Calculations on GaLi<sub>3</sub>N<sub>2</sub> (#206) with r²SCAN shifted to the HSE06 gap yield an onset of direct absorption at 10 per μm of 4.40 eV, a direct absorption at 589 nm of 0.00 per μm and an efficiency of an ideal solar cell 0.5 μm thick by direct absorption of 0.3 %.
With r²SCAN+U shifted to the HSE06 gap, we obtain for Cs2RbCoF6 (Immm) an onset of direct absorption at 10 per μm of 5.32 eV, a direct absorption at 589 nm of 0.00 per μm and an efficiency of an ideal solar cell 0.5 μm thick by direct absorption of 0.0 %.
With r²SCAN+U shifted to the HSE06 gap, we obtain for FeRb<sub>3</sub>F<sub>6</sub> (#225) an onset of direct absorption at 10 per μm of 6.50 eV, a direct absorption at 589 nm of 0.00 per μm and an efficiency of an ideal solar cell 0.5 μm thick by direct absorption of 0.0 %.
With r²SCAN shifted to the HSE06 gap, we obtain for Y(BH4)3 (Fm-3c) an onset of direct absorption at 10 per μm of 6.06 eV, a direct absorption at 589 nm of 0.00 per μm and an efficiency of an ideal solar cell 0.5 μm thick by direct absorption of 0.0 %.